Compound	Space group	Theory	Remark	ΔH$_{f}$ [eV/atom]
Ge$_{2}$SbSe$_{3}$	No. 11	HSE06 hybrid DFT	doubtful: it includes the strain energy of another functional's geometry	-0.13
Rh$_{2}$CoAl	No. 156	HSE06 hybrid DFT	doubtful: it includes the strain energy of another functional's geometry	-0.31
Sr$_{3}$BiO$_{6}$	No. 148	optPBE-vdW	-	-2.23
Ag$_{2}$Si$_{4}$BiAs$_{5}$	No. 1	PET-OMAD-S (machine-learned potential)	-	0.10
Sc$_{4}$GaC$_{2}$Sb	No. 187	MACE-MPA-0 (machine-learned potential)	-	-0.68
W$_{2}$MoCrN$_{4}$	No. 187	DFT (PBEsol)	-	-0.48
CsRbO$_{2}$Cl	No. 8	MACE-MPA-0 (machine-learned potential)	-	-1.43
BaSrPd$_{2}$Te$_{2}$	No. 7	DFT-LDA	doubtful: it includes the strain energy of another functional's geometry	-1.12
SrRu2GeAs	I4mm	r2SCAN meta-GGA	-	-0.67
LiZnPO4	I-4	optB88-vdW	doubtful: it includes the strain energy of another functional's geometry	-2.22
SrPb$_{2}$O$_{2}$BrCl	No. 2	rev-vdW-DF2	-	-1.82
K5H4F	Immm	r2SCAN meta-GGA	-	-0.81
V8Ga2PbSi	I4/mmm	r2SCAN meta-GGA	-	-0.14
MnCoFe$_{3}$Ni$_{3}$	No. 107	DFT (PBEsol)	-	0.05
Hf$_{4}$Ti$_{8}$BiSb$_{3}$	No. 8	PET-MAD-S 1.6 (machine-learned potential)	-	-0.38
Sc$_{6}$PtCu$_{5}$	No. 65	HSE06 hybrid DFT	doubtful: it includes the strain energy of another functional's geometry	-0.49
CaPbSn$_{2}$O$_{6}$	No. 38	rSCAN	doubtful: it includes the strain energy of another functional's geometry	-1.99
TaVMnOs	I4/mmm	RPA@r2SCAN	-	-0.27
fluorite-type AuGa$_{2}$	-	r2SCAN meta-GGA	-	-0.23
Zr$_{2}$Pt$_{3}$Si$_{4}$	No. 64	DFT-LDA	doubtful: it includes the strain energy of another functional's geometry	-0.95
Mg$_{2}$SnO$_{4}$	No. 55	DFT-LDA	doubtful: it includes the strain energy of another functional's geometry	-2.59
Mo$_{2}$AlC	No. 160	DFT (PBEsol)	-	-0.21
Ni$_{7}$Li$_{5}$	No. 25	r2SCAN meta-GGA	-	0.07
Fr$_{2}$Sb$_{3}$	No. 69	PET-MAD-S 1.6 (machine-learned potential)	-	-0.45